Computed values

| compound | case | theory | remark | result |
|---|---|---|---|---|
| O₂* → 2 O* on Ir(211) with 1.6 nm⁻² of preadsorbed MeCp | 1.82 nm² surface supercell | harmonic transition-state theory on rev-vdW-DF2 | this method missed its lab check on clean surfaces' barriers; no saddle was found on the path | log10 of the reverse rate constant in s⁻¹ at 300 °C, per site at unit coverages -9.6 |
| reaction Ti(N(CH3)2)3(Cp)* + H* → Ti(N(CH3)2)2(Cp)* + HN(CH3)2* on Si/Ti-terminated C54-TiSi2(131) (axes a < b < c) | - | harmonic transition-state theory on optB88-vdW//rev-vdW-DF2 | the same calculation in rev-vdW-DF2 missed its lab check on barriers; only an estimate, as no saddle converged | log10 of the reverse rate constant in s⁻¹ at 300 °C, per site at unit coverages -14.5 |
| HCOOH* → CHOH* + O* on Ru(10-15) precovered with 8.9 O/nm² | 1.35 nm² surface supercell | harmonic transition-state theory on rev-vdW-DF2 | this method missed its lab check on clean surfaces' barriers; the layer rearranges into a higher form than its reference, and a lower one may exist; the barrier may be too high, as the path starts above the reactants' lowest state; the search may have missed a lower arrangement of the layer | log10 of the reverse rate constant in s⁻¹ at 300 °C, per site at unit coverages 6.3 |
| the reaction Rh(cyclo[C(CH2)CHCHCHCH])* → Rh* + cyclo[C(CH2)CHCHCHCH]* on Rh(100) | - | harmonic transition-state theory on rev-vdW-DF2 | this method missed its lab check on barriers | log10 of the reverse rate constant in s⁻¹ at 300 °C, per site at unit coverages 6.1 |
| reaction Mo((CH3)3CN)2(N(CH3)2)2(NH3)* → Mo((CH3)3CN)2(N(CH3)2)2(NH2)* + H* on Mo/N-terminated β-Mo2N(001) | - | harmonic transition-state theory on rev-vdW-DF2 | this method missed its lab check on barriers; a much lower path may exist | log10 of the reverse rate constant in s⁻¹ at 300 °C, per site at unit coverages -8.3 |
| reaction Al(EtCp)Cl* → Al(EtCp)* + Cl* on Al/Ru-terminated RuAl(110) | - | harmonic transition-state theory on r2SCAN+rVV10//rev-vdW-DF2 | the same calculation in rev-vdW-DF2 missed its lab check on barriers; the slab's lower magnetic state isn't used | log10 of the reverse rate constant in s⁻¹ at 300 °C, per site at unit coverages 9.7 |
| reaction NiCp2* → Ni(cyclo[CCHCHCHCH])(Cp)* + H* on Ni-terminated δ-Ni2Si(100) (axes b < a < c) | - | harmonic transition-state theory on RPBE//rev-vdW-DF2 | an adsorbate's ring lies on the surface, and has nearly left its metal | log10 of the reverse rate constant in s⁻¹ at 300 °C, per site at unit coverages -8.0 |
| SiH₃SiH₂–H bond-breaking step Si₂H₆* → SiH₃SiH₂* + H* on Si-terminated NiSi₂(111) with 5.2 CH₂CHCH₂ nm⁻² preadsorbed | 1.15 nm² surface supercell | harmonic transition-state theory on RPBE//rev-vdW-DF2 | the surface itself rearranges; the layer rearranges into a higher form than its reference, and a lower one may exist; the layer has a lower arrangement that the search missed; counts from the reactant's rearranged layer; the search may have missed a lower arrangement of the layer | log10 of the reverse rate constant in s⁻¹ at 300 °C, per site at unit coverages 1.1 |
| the reaction Si2H6* → SiH3SiH2* + H* on Si-terminated CoSi2(111) precovered with 3.6 CO per nm² | 1.12 nm² cell | harmonic transition-state theory on RPBE//rev-vdW-DF2 | an adsorbed state may be short-lived | log10 of the reverse rate constant in s⁻¹ at 300 °C, per site at unit coverages 3.6 |
| the reaction SiH2Cl2* → SiHCl2* + H* on Si-terminated MnP-type RhSi(011) (axes b < a < c) precovered with 8.8 Cl per nm² | 1.58 nm² cell | harmonic transition-state theory on rev-vdW-DF2 | this method missed its lab check on clean surfaces' barriers; the layer rearranges into a higher form than its reference, and a lower one may exist; an adsorbed state may be short-lived | log10 of the reverse rate constant in s⁻¹ at 300 °C, per site at unit coverages 2.2 |
| dissociation of adsorbed CH₂C(O)CHCCH into adsorbed CH₂CCHCCH and O on Al/Ir-terminated IrAl(110) with 11.7 preadsorbed Al atoms per nm² | 1.02 nm² surface supercell | harmonic transition-state theory on rev-vdW-DF2 | this method missed its lab check on clean surfaces' barriers; the surface itself rearranges; an adsorbed state may be short-lived | log10 of the reverse rate constant in s⁻¹ at 300 °C, per site at unit coverages -4.6 |
| Si₂H₆* + I* → SiH₃SiH₂* + HI* at the Si-terminated (110) facet of Mo₃Si with 5.9 I per nm² already preadsorbed | 1.35 nm² surface supercell | harmonic transition-state theory on r2SCAN+rVV10//rev-vdW-DF2 | the same calculation in rev-vdW-DF2 missed its lab check on clean surfaces' barriers; the barrier may be too high, as the path starts above the reactants' lowest state; the layer rearranges into a higher form than its reference, and a lower one may exist | log10 of the reverse rate constant in s⁻¹ at 300 °C, per site at unit coverages 0.3 |
| dissociation of adsorbed BH₂F into adsorbed BH₂ and F on Pt(111) | - | harmonic transition-state theory on r2SCAN+rVV10//rev-vdW-DF2 | the same calculation in rev-vdW-DF2 missed its lab check on barriers; only an estimate, as no saddle converged; a reactant or product has no intact minimum | log10 of the reverse rate constant in s⁻¹ at 300 °C, per site at unit coverages 11.9 |
| reaction Cu(hfac)(vtms)* → Cu(CF3C(O)CC(CF3)O)(vtms)* + H* on Al/Cu-terminated θ-CuAl2(101) | hfac: hexafluoroacetylacetonate, vtms: vinyltrimethylsilane, SiC5H12 | harmonic transition-state theory on r2SCAN+rVV10//rev-vdW-DF2 | the same calculation in rev-vdW-DF2 missed its lab check on barriers; a bond is so stretched that an adsorbate may be little more than its pieces; a much lower path may exist | log10 of the reverse rate constant in s⁻¹ at 300 °C, per site at unit coverages -3.6 |
| reaction H2* → 2 H* on Al/Co-terminated CoAl(110) precovered with 14.3 Al per nm² | 0.91 nm² surface supercell | harmonic transition-state theory on r2SCAN+rVV10//rev-vdW-DF2 | the same calculation in rev-vdW-DF2 missed its lab check on clean surfaces' barriers; the slab's lower magnetic state isn't used | log10 of the reverse rate constant in s⁻¹ at 300 °C, per site at unit coverages -0.4; log10 of the reaction probability per gas-surface collision at 300 °C -6.7 |
| dissociation of adsorbed H₂O₂ into 2 adsorbed OH on Mo(110) with 1.8 preadsorbed CH₂CHCHCH₂ per nm² | 1.12 nm² surface supercell | harmonic transition-state theory on rev-vdW-DF2 | this method missed its lab check on clean surfaces' barriers; the layer has a lower arrangement that the search missed; a lower path, on which other bonds change too, may exist; no saddle, as the path falls straight to the products; may be too fast, as any rise to the separated fragments isn't counted; a reactant or product has no intact minimum | log10 of the reverse rate constant in s⁻¹ at 300 °C, per site at unit coverages -31.4 |